Calculated properties

compound; space group; case; method; remark; result
AgPd4; Immm; (1 1 0) surface, 9.0 Å thick layer; N12; -; density of states within about 0.2 eV of the Fermi level 1.807 states/eV per atom
NiRhP; P4/nmm; (1 0 0) surface, 3.5 Å thick layer; LDA; doubtful: it includes the strain energy of another functional's geometry; surface energy 2.04 J/m²
Hf2AlC MAX phase; P63/mmc; (11-20) surface, 8.1 Å film; HSEsol; doubtful: it includes the strain energy of another functional's geometry; surface energy 2.64 J/m²
V2OF4; C2/c; -; HISS; -; net magnetic moment 0.57 μB per atom
CoLaSr; Cmcm; (0 0 1) surface, 5.9 Å thick layer; r²SCAN+SOC; -; work function 2.43 eV
Hf3Ta2NbC6; P-1; neutral C interstitial, 24-atom cell, from the pure elements; PET-OMAD-S (machine-learned potential); -; formation energy 4.76 eV
ilmenite-type zinc metatitanate; -; point defect Ir_Ti, 25% Ir doping; HSE06; -; "net spin moment of the cell 1 μB; largest spin moment on one atom 0.625 μB"
InRbS2; R-3m; -; HSE06; -; mean electron effective mass 0.22 electron masses
aluminum nitride (AlN); -; point defect Nb_Al, 1/24 substitution; r²SCAN+D3(BJ)-ATM; doubtful: differences from other cells or methods may come from unequal k-meshes, smearings or other settings; largest spin moment on one atom 0.968 μB
Zn4Mg8Sr; I4/mmm; neutral point defect V_Sr, cell size N_atoms = 52; HSE06; -; density of states within about 0.4 eV of the Fermi level 0.350 states/eV per atom
Sn2GeS2Se4; C2/m; vanadium-on-tin substitution, 1/6 substitution; HSE06+D3(BJ); -; "calculated widest gap near the Fermi level 0.470 eV; calculated gap between filled and empty levels 0.000 eV"
Ti3Zr2Si4; P21/c; point defect Ge_Si (next to 1 Si, 5 Ti and 3 Zr), 1/16 substitution; PBEsol; -; density of states within about 0.4 eV of the Fermi level 0.614 states/eV per atom